{"formula": "MgO (magnesium oxide)", "case": "Ga-on-Mg substitution, charge -1, atom: Mg with 6 O at 1.95 to 2.12 Å, 4.3 Å from the defect", "xc": "PBEsol ΔSCF on r2SCAN geometries", "remark": "such values missed their lab check, which had only other elements; the frozen core may make Mg's shifts 10 to 20% too large", "core-level Mg 2p binding-energy shift (relative to the perfect crystal) [eV]": -0.72}